Calculated properties

1. Hf5Zr3N8 (Cm), -2% uniaxial strain along [010]: GGA-PBEsol calculated bandgap 0.00 eV